Calculated properties

Q: What does r2SCAN+rVV10 on rev-vdW-DF2 geometries give for an ordered monolayer of the thiol C12H26S (R-SH → RS* + H*, R = dodecyl, H* on a surface anion) on bare monoclinic HfO2(001) (3.79 molecules per nm², 1 per cell) (remark: not checked against measurements)?
A: The ΔE_rxn per molecule (vs uncoated surface + gas, negative if favourable) is -2.76 eV.

Task: estimate the rev-vdW-DF2 result for an ordered monolayer of the phosphonic acid C12H27O3P (R-PO(OH)2 → RPO3H* + ½ H2, R = dodecyl) on bare W(110) surface (molecular coverage 4.04 nm⁻², 2 per periodic cell) (remark: not checked against measurements).
Answer: ΔE_rxn per molecule (vs uncoated surface + gas, negative if favourable) -3.65 eV, grafting energy per unit area from the vapour onto the ungrafted surface (negative = favourable) -14.7 eV/nm² and work function of the bare surface 5.12 eV